DFT results

compound  symmetry  case  functional  result  experimental value
Y2AuPd3  P4mm  ε_[100] = +1.5%, uniaxial  HISS  V/N 20 Å³ per atom  -
ordered HgSe0.8Te0.2  R3m  -  PET-MAD-S 1.6 (machine-learned potential)  V/N 31 Å³ per atom  -
BaCaAl4O8  Pm  -2.25% biaxial strain in the (100) plane  WC  computed band-gap energy 4.4 eV  -
SnSi4C  P3m1  -2% (0001) biaxial strain  r²SCAN+rVV10  V/N 18 Å³ per atom  -
Ni  Fm-3m  +1% (110) biaxial strain  OFR2  net magnetization 0.7 Bohr magnetons per atom  unstrained Ni (Fm-3m): saturation moment per atom = 0.6 μB (bulk value)
TaIr2  Fd-3m  -  MACE-MPA-0 (machine-learned potential)  Voigt–Reuss–Hill shear modulus 104.3 GPa; VRH-averaged elastic modulus E 283.3 GPa; C11 445.8 GPa; C12 276.3 GPa; C44 119.8 GPa; ν_H 0.358  -
Lu5CuSe6S2  R3m  -  r2SCAN meta-GGA  formation energy -1.9 eV atom⁻¹  -
Zn3N2  Fmmm  -  r²SCAN+D4  near-Fermi-level density of states (DOS, window half-width ≈ 0.2 eV) 0.061 states/eV per atom  -
SrPbHf2O6  Imm2  +1.5% (100) biaxial strain  r2SCAN meta-GGA  V/N 14 Å³ per atom  -
FeNbO3  R-3  -  DFT (PBEsol)  formation energy -2.0 eV atom⁻¹  -
Ca2PtZn2  Immm  -  PET-OMat-S (machine-learned potential)  Voigt–Reuss–Hill shear modulus 23.19 GPa; VRH-averaged elastic modulus E 60.86 GPa; ν_H 0.312; longitudinal wave speed c_L in a polycrystal 3.725 km/s; shear sound speed (polycrystalline) 1.947 km/s; Θ_D (elastic) 231.3 K  -
SrCr2O5  P2_1/m  -  r2SCAN meta-GGA  average electron effective mass 3.54 mₑ  -